DFT results

We ran MS2 on Ti2TaNbSi8 [Pm] (remark: doubtful: it includes the strain energy of another functional's geometry) and found that its energy of mixing from TiNbSi4 and TiTaSi4 in the P21/m structure is -0.343 meV/atom.